Calculated properties

cristobalite-like germanium(IV) selenide [No. 122], hydrogen-for-selenium substitution (H_Se)
functional: HSE06 hybrid DFT
remark: this method missed its lab check
q_max (stable charge states): 1 e
lower limit of the stable charge states: -1 e

fluorine-doped silicate glass (SiOF) with 7 at% F (Si36F8O68 supercell), reaction Si-O + HCl → Si-Cl + H-O of one molecule with one Si-O bond, at one 1.63 Å bond picked for a low transition state, with the attacked Si bonded to 4 O, and the leaving O to 2 Si at an angle of 132° to the bond
functional: PBE0-D3(BJ) on r2SCAN+rVV10 geometries
remark: barely checked against measurements; the glass is a bond-switching model; probably about 0.2 eV too low, to judge by coupled cluster on molecules; the highest of 2 saddles
E_TS (vs. free gas + empty glass): 0.88 eV
barrier to reaction from the molecule's energetically most favourable state beside the bond: 1.33 eV

reaction GeClBr(g) → GeBr(g) + Cl(g)
functional: r2SCAN-D4//ωB97X-D3(BJ)
remark: not checked against measurements
bond dissociation energy D_0: 4.07 eV

wurtzite AlN [P63mc], Si on Al's site next to interstitial N, charge 0, atom: Al with 5 N at 1.91 to 2.05 Å, 2.0 Å from the defect
functional: HSE06 ΔSCF on r2SCAN geometries
remark: such values missed their lab check, which had only other elements
Al 2p binding energy shift with respect to the pristine bulk: 0.17 eV

a-InGaZnO4 at a low density of 5.24 g/cm³, O atom (bonded to 2 In, 1 Ga and 1 Zn; 2.90 Å from the defect) at an O vacancy holding two H (charge +2; as one H on metal and a hydroxyl; the missing O was bonded to 2 In and 2 Zn; nearest metals In at 2.0 Å, In at 2.2 Å, Zn at 2.2 Å, Zn at 2.3 Å and Ga at 3.4 Å)
functional: LAK on r2SCAN geometries
remark: such values missed their lab check; a learned potential made the glass
C_Q (e²qQ/h) of ¹⁷O: 1.57 MHz

O-site N dopant in amorphous InGaZnO (In/Ga/Zn = 3/1/2), at an O site originally bonded to Ga at 1.80 Å, In at 2.07 Å, In at 2.24 Å
functional: HSE06 hybrid DFT
remark: a learned potential made the glass; not checked against measurements, and a related check on crystals missed; a single hole may be bound too weakly; one site in one model
effective U parameter (correlation energy): -0.39 eV

an isolated pair of neutral Zn atoms, lowest electronic state found, spin-unrestricted
functional: scalar-relativistic CCSD(T)
remark: unlike r2SCAN's
net number of unpaired electrons at 1.4 Å: 0.00

surface step Al(acac)I2(ads) → Al(acac)I(ads) + I(ads) on RhAl(110) (Al/Rh termination), acac: acetylacetonate
functional: r2SCAN+rVV10//rev-vdW-DF2
remark: this method puts whole depositions too far uphill; an adsorbate has partly split; a pose with a barely broken bond is lower
ΔE_rxn (species adsorbed separately): 0.02 eV

Hf-site W in free-standing 1T-HfSe2 single layer
functional: r2SCAN+rVV10+SOC
remark: such values missed their lab check
E(0/-1) - E_VBM: 0.31 eV
E_CBM - E(0/-1): 0.47 eV
defect level ε(0/-1) with respect to the vacuum level: -5.41 eV

an isolated pair of neutral Cs and Au atoms, lowest electronic state found, relative to the separate atoms
functional: scalar-relativistic r2SCAN
remark: not checked against measurements
interaction energy at a separation of 0.9 Å: 566.7 eV
interaction energy at a separation of 1 Å: 356.7 eV
interaction energy at a separation of 1.1 Å: 226.1 eV
interaction energy at a separation of 1.2 Å: 144.8 eV
interaction energy at a separation of 1.3 Å: 93.60 eV
interaction energy at a separation of 1.4 Å: 60.88 eV

bare W(100), one impact of a neutral 25 eV He atom, incident along the normal, on a line that passes 0.42 Å from W at the top and 1.76 Å from W 1.5 Å below the top, slab at 0 K
functional: r2SCAN molecular dynamics
remark: one trajectory, not a mean
kinetic energy of the retained atoms at the end of the 93 fs run: 0.52 eV
final ΔE_pot (t = 93 fs): 1.01 eV
accumulated damping loss E_damp to the surrounding solid at the last time step (t = 93 fs): 0.02 eV

clean (0001) face of Al2O3 in the alpha phase, surface Al atom (bonded to 3 O, and to Cl of the adsorbate; 0.5 Å above the adsorbate-free surface's top heavy atom) beside reacted SiMeCl3 (split into CH3Cl2Si (on Al and O) and Cl (on Al)), coverage 0.73 per nm²
functional: r2SCAN ΔSCF on r2SCAN+rVV10 geometries
remark: its lab check passed, but had no case like this; other products may be lower
Al 2p3/2 CLS relative to the substrate component: -0.80 eV
Al 2p3/2 XPS shift due to initial-state effects, measured from the substrate's own peak: -1.09 eV
relaxation contribution to the Al 2p3/2 chemical shift with respect to the substrate peak: 0.29 eV